Simulation summary

With DFT-HSE06, we obtain for Y<sub>La</sub>–Y<sub>La</sub> in A-La<sub>2</sub>O<sub>3</sub> (charge -1, spin 1/2, about C1 symmetry, nucleus: La with 7 O at 2.31 to 2.74 Å, 3.97 Å from the atom with the most spin) (remark: the defect's images may have set the spin's place) a ∫(ρ↑ − ρ↓) dV over the atom's Voronoi cell of 0.006 electrons, an integrated d spin density inside the atomic PAW sphere of 0.003 electrons and a f-orbital spin population in the atom's PAW sphere of 0.002 electrons.
Calculations on one impact of a neutral 25 eV Ar atom on Cl-passivated Si(111) (one Cl per top-layer Si) (normal incidence at 0 K, aimed 0.1 Å off the highest Si, the path missing an Cl 2.1 Å above the top by 0.10 Å and a top-level Si by 0.10 Å, z measured downward from the host's highest atom, negative above it) with r²SCAN molecular dynamics (remark: one trajectory, not a mean) yield a rise in potential energy 1.2 fs into the simulation of -0.01 eV, a rise in potential energy 7.1 fs into the simulation of 0.06 eV, a rise in potential energy 13 fs into the simulation of 1.02 eV, a rise in potential energy 19.3 fs into the simulation of 6.99 eV, a rise in potential energy 24.1 fs into the simulation of 13.63 eV and a rise in potential energy 39.1 fs into the simulation of 5.10 eV.
With r²SCAN+rVV10, we obtain for hydroxylated monoclinic ZrO<sub>2</sub>(001) with 7.5 μ-OH per nm², after adsorbing 5.6 HF/nm² (in-plane supercell area: 1.07 nm2) (remark: a lower structure may exist; a rebuilt layer, which a real surface needn't reach; from a provisional projection) a mean ICOHP of the intact Zr–O back bonds before modification, for surface Zr bonded to 1 F of the added atoms of -4.25 eV and an average Zr-O back-bond ICOHP after surface modification (unbroken bonds, surface Zr with 1 added F) of -3.88 eV.
Calculations on AlSb (F-43m) with C on 6.25% of the Al sites (1.1×10²¹ cm⁻³) (periodic array of neutral dopants, at the undoped r2SCAN+rVV10 lattice, no spin-orbit coupling) with HSE06 on r²SCAN geometries (remark: not checked against measurements) yield a carbon character of the conduction band edge of 4.4 % and an energy of the minority-spin conduction band edge relative to the majority-spin edge of 0.029 eV.
Calculations on atomic H adsorbed on Co/Si-terminated CoSi(100) precovered with 2.6 acac per nm² (1.56 nm² cell, acac: acetylacetonate) with RPBE//rev-vdW-DF2 (remark: the same calculation in rev-vdW-DF2 missed its lab check on clean surfaces) yield a formation energy w.r.t. H<sub>2</sub> gas of 0.02 eV.
With DFT-r2SCAN, we obtain for an O atom (bonded to 2 Ga and 1 Zn at 1.83 to 1.94 Å) (the higher in coupling of 2 such) in amorphous Ga-Zn oxide (Ga:Zn = 2:1) (defect-free, quenched sample 4) (remark: such values missed their lab check; a learned potential made the glass) a ¹⁷O quadrupolar coupling constant C_Q of 5.78 MHz and a quadrupolar asymmetry of 0.78.
Calculations on an O vacancy with one H 3.2 Å away (charge 0; as H on metal; the missing O was bonded to 1 In and 2 Ga; the metals nearest to the vacant site are In at 1.6 Å, Ga at 2.0 Å, Ga at 2.7 Å, Ga at 3.5 Å and In at 3.7 Å) in amorphous In-Ga-O with In:Ga = 1:1 with DFT-HSE06 (remark: not checked against measurements; a learned potential made the glass) yield an energy relative to the average of the two neighboring charge states (positive if this form is never stable) of 1.15 eV.
With DFT-r2SCAN, we obtain for the Li<sub>W</sub> defect in W (Pm-3n, cubic) (most favorable crystallographically distinct site) (remark: not checked against measurements) an E<sub>sol</sub>(Li) vs. bulk Li of 2.10 eV.
Calculations on gaseous GeH2F2 (name: difluorogermane) with binary-encounter-Bethe (BEB) theory on G0W0 levels//ωB97X-D3(BJ) (remark: not checked against measurements) yield a total EI cross section (200 eV) of 5.07 Å², a total EI cross section (500 eV) of 3.21 Å² and a total EI cross section (1000 eV) of 2.01 Å².
Calculations on the reaction CH2CHCH2* → CH2CCH2* + H* on Si-terminated NiSi2(111) precovered with 2.6 Si per nm² (1.15 nm² cell) with rev-vdW-DF2 (remark: this method missed its lab check on clean surfaces' barriers; the surface itself rearranges) yield an intrinsic activation energy of the surface step, from the adsorbed reactant of 1.52 eV, an activation barrier for the back reaction starting from separately adsorbed products of 1.52 eV and a difference in gas-referenced transition-state energy between the covered and clean surfaces (covered − clean) of 0.34 eV.
With DD-RSH-CAM, we obtain for interstitial H in zinc-blende ZnS (F-43m) a nearest-neighbour H–S distance, charge state +1 of 1.34 Å and a nearest-neighbour H–Zn distance, charge state -1 of 1.84 Å.
With RPBE//rev-vdW-DF2, we obtain for the decomposition of surface-bound CH<sub>3</sub>CH<sub>2</sub>OH to surface-bound CH<sub>3</sub>CHOH and H on Ir(111) with 2.9 coadsorbed CH<sub>2</sub>CHCH<sub>2</sub> per nm² (periodic surface cell of 1.03 square nanometres) (remark: it binds differently on the clean surface) a difference in gas-referenced transition-state energy between the covered and clean surfaces (covered − clean) of 1.08 eV.
With B2GP-PLYP-D3(BJ)//ωB97X-D3(BJ), we obtain for the gas-phase dissociative electron attachment e⁻ + GaMe2(iPr-amd) → GaMe2⁻ + iPr-amd (iPr-amd: N,N'-diisopropylacetamidinato) (remark: not checked against measurements) a 0 K thermochemical threshold energy of 3.56 eV.
Calculations on CH<sub>2</sub>OH* → CH<sub>2</sub>* + OH* on Rh(100) with harmonic transition-state theory on optB88-vdW//rev-vdW-DF2 (remark: the same calculation in rev-vdW-DF2 missed its lab check on barriers) yield a log10 k<sub>f</sub>(200 °C) in s⁻¹ of 7.0, a log10 k<sub>f</sub>(300 °C) in s⁻¹ of 8.0, a log10 k<sub>f</sub>(400 °C) in s⁻¹ of 8.7 and a 300 °C reverse rate constant per site at unit coverages, log10(k/s⁻¹) of 2.8.
Calculations on a Zn atom (bonded to 3 O at 1.86 to 1.93 Å; 2.6 Å from the defect's centre; 1.1 Å into the amorphous InGaZn4O7 from the interface) at an O vacancy (charge +2; 2.2 Å into the amorphous InGaZn4O7 from the interface) in a stack of amorphous InGaZn<sub>4</sub>O<sub>7</sub> with an amorphous Al<sub>2</sub>O<sub>3</sub> overlayer with PBEsol ΔSCF on HSE06 geometries (remark: atoms' shifts narrowly missed their lab check; one small model of the interface) yield a Zn 2p core-level shift with respect to the mean binding energy in the interior of a-InGaZn<sub>4</sub>O<sub>7</sub> without the defect of 1.47 eV, an initial-state Zn 2p CLS vs. the mean line of the defect-free a-InGaZn<sub>4</sub>O<sub>7</sub> interior of 1.51 eV and a ΔBE(Zn 2p), final-state component, w.r.t. avg. BE inside defect-free a-InGaZn<sub>4</sub>O<sub>7</sub> of -0.04 eV.
Calculations on N<sub>O</sub>–S<sub>O</sub> in beta-Ga<sub>2</sub>O<sub>3</sub> (charge +3, on the O site with 3 Ga at 1.84 to 1.94 Å, atom: S with 1 N at 1.62 Å, 1 O at 1.66 Å and 2 Ga at 2.36 to 2.46 Å, part of the defect) with r²SCAN ΔSCF (remark: such values missed their lab check, which had only other elements) yield a S 2p core-level binding energy shift relative to substitutional S on the O site in charge state 0 of 4.92 eV, an initial-state S 2p binding-energy shift with respect to the S_O defect with charge 0 of 4.79 eV and a final-state component of the S 2p CLS (vs. S_O with q = 0) of 0.13 eV.